{"compound": "Ag2HgSnS2Te2", "space_group": "#5", "system": "bismuth replacing sulfur (Bi_S), 1 in 8", "method": "DFT (r2SCAN)", "calculated E_LUMO − E_HOMO [eV]": 0.000}
{"compound": "Hf2SnSe5Te", "space_group": "#8", "system": "neutral selenium vacancy (V_Se) (site 4 of 5), 27-atom cell", "method": "HSE06+D3(BJ)", "calculated E_LUMO − E_HOMO [eV]": 0.000}
{"compound": "C3N", "space_group": "Cmmm", "method": "sX-LDA", "calculated E_LUMO − E_HOMO [eV]": 0.059}
{"compound": "Ag2HgSiSe2Te2", "space_group": "#5", "system": "gold replacing mercury (Au_Hg), 1 in 4", "method": "AM05", "calculated E_LUMO − E_HOMO [eV]": 0.000}
{"compound": "In6PAs3Sb2", "space_group": "#115", "method": "DFT-PBEsol", "calculated E_LUMO − E_HOMO [eV]": 0.000}
{"compound": "wurtzite InN", "space_group": "P63mc", "system": "Mn substituting for In, 4.17% Mn", "method": "hybrid DFT (HSE06)", "calculated E_LUMO − E_HOMO [eV]": 0.497, "net μ_spin per cell [Bohr magnetons]": 4, "max. atomic spin moment ms [Bohr magnetons]": 3.546}
{"compound": "L12 Pd3Sn", "system": "lutetium replacing tin (Lu_Sn), 12.5% Lu", "method": "hybrid DFT (HSE06)", "calculated E_LUMO − E_HOMO [eV]": 0.000}
{"compound": "rock-salt scandium nitride", "system": "molybdenum replacing scandium (Mo_Sc), 1 in 16", "method": "optB88-vdW", "calculated E_LUMO − E_HOMO [eV]": 0.000}
{"compound": "Sn3Ge2Si7", "space_group": "#6", "method": "DFT-PBEsol", "calculated E_LUMO − E_HOMO [eV]": 0.167}
{"compound": "triclinic copper tungstate", "system": "manganese replacing copper (Mn_Cu), 1 in 4", "method": "hybrid DFT (HSE06)", "remark": "not the ground state", "calculated E_LUMO − E_HOMO [eV]": 0.118, "net μ_spin per cell [Bohr magnetons]": 7.999, "max. atomic spin moment ms [Bohr magnetons]": 4.433}
{"compound": "chalcopyrite cadmium germanium arsenide", "space_group": "#122", "system": "nitrogen replacing arsenic (N_As), 1 in 16", "method": "DFT-PBEsol", "calculated E_LUMO − E_HOMO [eV]": 0.000}
{"compound": "ZrSnS4 (zirconium tin sulfide)", "space_group": "#1", "system": "bismuth replacing tin (Bi_Sn) (site 1 of 2), 1 in 4", "method": "HSE06+D3(BJ)", "calculated E_LUMO − E_HOMO [eV]": 0.000}